{"formula": "NaAlTe2", "sg": "I4/mcm, #140", "xc": "r2SCAN", "net spin moment [Bohr magnetons per atom]": 0.00}
{"formula": "Bi2TeS2", "sg": "R3m, #160", "xc": "r²SCAN's bands fitted to HSE06's (with spin-orbit coupling)", "input bandgap (HSE06+SOC) [eV]": 0.31}
{"formula": "Sc4BS3", "sg": "I4/mmm", "case": "spin-orbit: if heavy", "xc": "r2SCAN", "ρph(300 K) along the best-conducting direction (r2SCAN, SOC-corrected where applicable) [μΩ cm]": 22.53, "resistivity anisotropy ρ_max/ρ_min (r2SCAN, with any spin-orbit correction)": 1.26, "phonon-limited resistivity at 77 K from the Ziman formula (r2SCAN, including any spin-orbit correction) [μΩ cm]": 2.15, "r2SCAN phonon-limited temperature coefficient of resistivity α at 300 K with any correction for spin-orbit coupling [% per K]": 0.413, "r2SCAN Drude scattering time τ of electrons at 300 K, including any SOC correction [fs]": 16.3, "ħω_p (r²SCAN) [eV]": 3.52}
{"formula": "Zn4Sn2SeS3Cl8", "sg": "P2/c, #13", "xc": "r2SCAN", "net spin moment [Bohr magnetons per atom]": 0.00}
{"formula": "Tl2Ga3Al3Te10", "sg": "R32, #155", "xc": "r2SCAN", "modulus of rigidity (G) [GPa]": 13, "E-modulus [GPa]": 32}
{"formula": "RaZrO3", "sg": "Pm-3m, #221", "xc": "G0W0 from r²SCAN (with r²SCAN's spin-orbit coupling added)", "calculated lowest direct G₀W₀ quasiparticle gap including SOC [eV]": 5.19, "calculated difference between the direct and fundamental band gaps (G0W0+SOC) [eV]": 0.11}
{"formula": "Ca3Bi2Te6", "sg": "R-3m, #166", "xc": "r²SCAN+rVV10", "net spin moment [Bohr magnetons per atom]": 0.00}
{"formula": "Na2PdP2", "sg": "Cmcm, #63", "xc": "r²SCAN+rVV10", "formation energy per atom [eV/atom]": -0.52}